Computed values

Q: What does PBE0-D3(BJ)//ωB97X-D3(BJ) give for gaseous BF2(OH) (name: difluoro(hydroxy)borane) (remark: not checked against measurements)?
A: The vertical ionization energy is 13.72 eV and the adiabatic ionization energy is 12.78 eV.

Q: What does PBEsol give for Cl substituting for Al at the coincidence interface of Al3Sc(111) with Ti-terminated TiN(111) (one solute atom per 0.87 nm², matched at 1:4 surface cells, rotated by 0°, TiN strained by -3.4% and -3.4%) (remark: not checked against measurements; an idealized interface, with no sites tried inside the TiN)?
A: The segregation energy from a substitutional site in bulk Al3Sc (negative if bound) (most stable site) is -0.54 eV.

Task: estimate the HSE06 result for V_O defect in the interface region of a-ZrO2 on a-Al2O3 (with the Fermi level at the a-ZrO2 VBM and O2 molecules as reference state, 0.5 Å into a-Al2O3 from interface 2, bonds to 2 aluminum and 1 zirconium) (remark: one site in one model; not checked against measurements).
Answer: formation energy (charge +1) 2.36 eV and formation energy (charge 0) 5.48 eV

Q: What does r2SCAN + Boltzmann transport with a constant relaxation time give for Lu4B3C4 [P-1] (r²SCAN geometry, a < b < c setting) (remark: this method missed its lab check on Hall coefficients for a constant mean free path; the mean Hall coefficient's sign depends on the scattering that is assumed; so anisotropic that a polycrystal's value can lie far from the mean)?
A: The ordinary weak-field Hall coefficient at 295 K (negative if electron-like) (averaged over directions) is -0.549 ×10⁻¹⁰ m³/C.

Q: What does PBEsol (partly with r2SCAN force constants) + T-matrix and Boltzmann transport give for a tungsten interstitial defect (W(i)) in zinc-blende Ge0.5Si0.5 (ordered host, defect in charge state 0) (remark: the same calculation in r2SCAN missed its lab check; from a small supercell, whose images affect the defect strongly; the real, disordered material conducts heat much less well; the force constants are rough)?
A: The lattice thermal conductivity at 300 K (1e17 defects/cm³) is 108 W/(m K), the lattice thermal conductivity at 300 K (1e18 defects/cm³) is 102 W/(m K), the lattice thermal conductivity at 300 K (1e19 defects/cm³) is 72.3 W/(m K), the lattice thermal conductivity at 300 K (1e20 defects/cm³) is 31.1 W/(m K) and the lattice thermal conductivity at 300 K (1e21 defects/cm³) is 10.6 W/(m K).

Q: What does transition-state theory on r2SCAN+rVV10 give for the reaction Mo(NMe2)4 → C8H23MoN4* + H* (by C-H scission, on the surface's metal atoms; Mo(NMe2)4 = tetrakis(dimethylamido)molybdenum) on clean (100)-oriented TiN surface (supercell area 1.16 nm², p_gas = 10 Pa) (remark: this method missed its lab check on sticking probabilities; crowded by its periodic images; other bonds change too; the path was followed in a higher electronic state)?
A: The log10 of the reverse rate constant in s⁻¹ (250 °C) is 6.6.

Q: What does harmonic transition-state theory on rev-vdW-DF2 give for the dissociation of adsorbed MoO(OH)Cl2 into adsorbed MoOCl2 and OH on the Si-terminated Mo5Si3(110) surface (remark: this method missed its lab check on barriers; the barrier may be far too high, as the path may not begin at the reactant's lowest pose; no saddle, as the path falls straight to the products)?
A: The log10 of the backward rate constant in s⁻¹ (300 °C, per site at unit coverages) is 7.6.

Q: What does scalar-relativistic r2SCAN give for an isolated system of one neutral phosphorus atom and one neutral tin atom (lowest electronic state found, head-on collision, vs. center-of-mass energy) (remark: not checked against measurements)?
A: The distance of closest approach (at 1 eV) is 1.786 Å, the distance of closest approach (at 3 eV) is 1.710 Å, the distance of closest approach (at 10 eV) is 1.550 Å, the distance of closest approach (at 30 eV) is 1.326 Å, the distance of closest approach (at 100 eV) is 1.037 Å and the distance of closest approach (at 300 eV) is 0.800 Å.

Task: estimate the RPBE result for the bcc-W(110)/B1-TiN(001)/bcc-W(110) trilayer with 4 atomic layers of TiN (lowest layer named first, shared in-plane supercell holding 15:12:15 surface cells, peak strain 2.2%, angle between close-packed rows across the lower interface 8°, across the upper 8°) (remark: the same calculation in r2SCAN missed its lab check; an idealized interface).
Answer: work of adhesion (between the TiN and the upper W) 1.83 J/m²

Task: estimate the PBEsol result for Ag3/Mo(110) (lowest-energy structure found, unreacted with the surface) (remark: the same calculation in r2SCAN+rVV10 missed its lab check).
Answer: binding energy per atom against isolated adatoms (positive if bound) 0.12 eV, energy to detach one atom as an isolated adatom 0.24 eV, energy per atom relative to the bulk metal -0.08 eV and binding energy per atom against free atoms (positive if bound) 3.16 eV

Task: estimate the rev-vdW-DF2 on r2SCAN+rVV10 geometries result for the reaction Si-O + H2O → Si-OH + H-O of one molecule with one Si-O bond in amorphous SiOₓ with x = 1.75 (modelled as Si40O70) (at the bond with the lowest transition state found) (remark: barely checked against measurements; the glass is a bond-switching model; probably about 0.2 eV too low, to judge by coupled cluster on molecules).
Answer: activation barrier (from the molecule's lowest state beside the bond) 0.79 eV

Task: estimate the rev-vdW-DF2 result for an ordered monolayer of the alcohol C10H5F17O (R-OH → RO* + H*, R = 1H,1H,2H,2H-perfluorodecyl, H* on a surface anion) on bare (001)-oriented monoclinic WO3 surface (remark: this kind of calculation missed its lab check; at one density or more, protons moved, so the layer isn't quite the equation's product).
Answer: packing density with the lowest energy per molecule (out of 1.84 and 3.69) 3.69 molecules/nm²

Q: What does ωB97X-D3(BJ) give for gaseous SnS (name: tin monosulfide)?
A: The zero-point energy is 0.033 eV and the harmonic wavenumber is 535 cm-1.

Q: What does r2SCAN+rVV10 give for Nd-substituted wurtzite GaN (4.17% cation-site substitution) (zero external stress, random alloy modelled by one Ga46Nd2N48 SQS)?
A: The mean Bader charge of Ga is 1.66 e, the mean Bader charge of Nd is 1.89 e and the mean Bader charge of N is -1.67 e.

Task: estimate the PBEsol result for a nickel interstitial defect (Ni(i)) in wurtzite aluminum nitride [P6_3mc] (in the lowest-lying minimum on its diffusion path) (remark: not checked against measurements).
Answer: isotropic principal value of the elastic dipole (positive if it expands the crystal) (charge 0) 13.4 eV

Task: estimate the r2SCAN result for Ge on Mo's site in MoSi2 [I4/mmm] (remark: not checked against measurements; may not be converged with the cell's size).
Answer: solution energy (against bulk Ge and bulk Mo) 6.28 eV

Task: estimate the r2SCAN on HSE06 geometries result for the zinc–nitrogen complex (Zn(Ga)–N(O)) in IGZO (InGaZnO4) [P2/m] (Ga and Zn ordered in rows, charge +3, spin 1/2, on the O site with 1 Ga and 3 In at a mean 2.15 Å, about C1 symmetry, nucleus: O with 1 N at 1.34 Å, 1 Zn at 2.10 Å and 1 In at 2.32 Å, 1.34 Å from the atom with the most spin) (remark: in a test radical the isotropic part was over 25% off the all-electron value).
Answer: isotropic ¹⁷O hyperfine coupling a -28.3 MHz and axial ¹⁷O hyperfine coupling b (A∥ = a + 2b) -31.8 MHz

Q: What does PBE0-D3(BJ)//ωB97X-D3(BJ) give for the gas-phase dissociative ionization e⁻ + MoO2Cl(OtBu) → MoOCl(OtBu)⁺ + O + 2 e⁻ (remark: not checked against measurements)?
A: The thermochemical threshold energy at 0 K is 14.01 eV.

Task: estimate the r2SCAN+rVV10 result for the reaction N-H* + Hf(NMe2)4 → N-Hf(NMe2)3* + HNMe2 (Hf(NMe2)4 = tetrakis(dimethylamido)hafnium) at a full inhibitor layer of dichlorodimethylsilane (bound by SiMe2Cl2 + H* → SiC2H6Cl* + HCl; 2.6 per nm²), less one molecule per cell, on amorphous Si3N4, surface groups: 4.3 NH2/nm² + 4.3 NH/nm² (supercell area of 1.16 nm²) (remark: one patch of a glass that a learned potential made; the slab has a lower form).
Answer: Bader charge of the reacting H atom at the transition state 0.46 e and Bader charge of the reacting Hf atom at the transition state 2.47 e

Q: What does LAK ΔSCF on r2SCAN geometries give for an added Al atom (bonded to 6 O at 1.89 to 2.00 Å; 3.0 Å into the monoclinic HfO2(010) from the electrode's outer plane) at Al on Hf's site (3.0 Å into the monoclinic HfO2(010) from the electrode's outer plane) in a stack of W(110)/m-HfO2(010)/W(110) (+5.6 O/nm²) (remark: atoms' shifts narrowly missed their lab check; one small model of the interface; the oxide's binding energies are probably too high)?
A: The core-level Al 2p binding energy (from the Fermi level, calibrated to one measured line) is 75.25 eV.

Q: What does ωB97M-V//ωB97X-D3(BJ) give for the gas-phase dissociative ionization e⁻ + Si(OMe)3 → Si(OMe)2⁺ + OCH3 + 2 e⁻ (remark: not checked against measurements)?
A: The thermochemical threshold energy at 0 K is 11.20 eV.

Task: estimate the B2GP-PLYP-D3(BJ)//ωB97X-D3(BJ) result for the gas-phase dissociative electron attachment e⁻ + CH2tBu → CH3C(CH)(CH3)2⁻ + H (parent molecule: neopentyl radical) (remark: not checked against measurements).
Answer: thermochemical threshold energy at 0 K 3.97 eV

Q: What does scalar-relativistic MP2 give for an isolated pair of neutral Cl and Ti atoms (lowest electronic state found, head-on collision, by centre-of-mass energy) (remark: not checked against measurements; less sure, as one determinant describes the pair poorly)?
A: The distance of closest approach (at 1 eV) is 1.644 Å and the distance of closest approach (at 3 eV) is 1.574 Å.

Task: estimate the r2SCAN result for an extra Mo atom in amorphous HfAl2O5 (charge 0, mean over cells' lowest sites) (remark: this method missed its lab check; a learned potential made the glass).
Answer: distance from Mo to its nearest atom 2.11 Å

Q: What does r2SCAN+rVV10 give for an inhibitor layer of (tert-butyl)(dimethylamino)dimethylsilane (bound by SiMe2(tBu)(NMe2) + H* → SiC6H15* + C2H7N) on amorphous SiO2 with 4.1×10¹⁴ OH/cm² (supercell area of 1.45 nm²) (remark: this method missed its lab check on layers' densities and losses; one patch of a glass that a learned potential made; the slab has a lower form)?
A: The saturation coverage (until sites run out or further molecules gain over 0.6 eV less than the first) is 2.1 molecules per nm².

Q: What does PBEsol (partly with r2SCAN force constants) + T-matrix and Boltzmann transport give for a fluorine interstitial defect (F(i)) in bixbyite indium oxide (charge state -1, free-carrier scattering neglected, defect concentration 1 × 10²⁰ cm⁻³, T = 300 K, RTA) (remark: the same calculation in r2SCAN missed its lab check on dopants that give free carriers; the defect's scattering is probably a little low)?
A: The phonon frequency (below which 50% of the heat is carried) is 1.5 THz and the phonon mean free path (below which 50% of the heat is carried) is 120 nm.

Q: What does optB88-vdW//rev-vdW-DF2 give for an adlayer of Me-amd on Ru(10-11) (0.93 nm² cell, Me-amd: N,N'-dimethylacetamidinate) (remark: not checked against measurements)?
A: The mean formation energy per adsorbate (1.1 per nm², against CH4(g), NH3(g) and H2(g)) is 1.98 eV, the mean formation energy per adsorbate (2.2 per nm², against CH4(g), NH3(g) and H2(g)) is 2.12 eV and the mean formation energy per adsorbate (3.2 per nm², against CH4(g), NH3(g) and H2(g)) is 2.43 eV.

Task: estimate the rev-vdW-DF2 result for CH3CH2CH2C(ads) on W(110).
Answer: shortest bond from adsorbate C to surface W 2.09 Å and longest C-C bond length within the adsorbate 1.53 Å

Q: What does r2SCAN+rVV10 give for a free-standing (111) slab of polar orthorhombic (Pca21) HfO2 with 5 cation layers (polar axis along c, under +1.5% biaxial strain, 1 OH⁻ adsorbed on the positive surface and 1 H⁺ on the negative surface per 46 Å² cell) (remark: not checked against measurements)?
A: The mean bond length of OH bound to 2 cations (at the polarization's negative face) is 2.20 Å and the mean Bader charge of OH bound to 2 cations (at the polarization's negative face) is -0.70 e.

Task: estimate the HISS + transition-state theory with a kT/h prefactor result for a Si dangling bond (backed by two O and one Si) near the interface of SiO2 on Si0.75Ge0.25(110) strained to Si (1.4 Å into the amorphous SiO2 from interface 1, total charge 0, reaction: Si-H + H2O → Si-OH + H2) (remark: one path at one site in one model; the products have a lower arrangement; not checked against measurements).
Answer: log10 of the zero-point-corrected reverse rate per second (at 125 °C) -11.9 and log10 of the zero-point-corrected reverse rate per second (at 400 °C) -1.5

Task: estimate the LAK on r2SCAN geometries result for a Zn atom (bonded to 5 O; 2.67 Å from the defect) at interstitial H (charge -1; as H on metal; nearest metals Zn at 1.7 Å, Zn at 1.7 Å, Zn at 2.5 Å, Zn at 2.7 Å and Zn at 2.8 Å) in non-crystalline In-Zn oxide of metal composition In:Zn = 1:3 (remark: such values missed their lab check; a learned potential made the glass; usually not the lowest form at this charge).
Answer: quadrupole coupling C_Q of ⁶⁷Zn -12.9 MHz

Task: estimate the scalar-relativistic r2SCAN result for an isolated pair of neutral Li and Rh atoms (lowest electronic state found, classical scattering by the repulsive part of the potential, by centre-of-mass energy) (remark: not checked against measurements).
Answer: momentum-transfer cross section (at 100 eV) 1.86 Å², momentum-transfer cross section (at 300 eV) 1.00 Å², momentum-transfer cross section (at 1000 eV) 0.445 Å² and momentum-transfer cross section (at 3000 eV) 0.175 Å²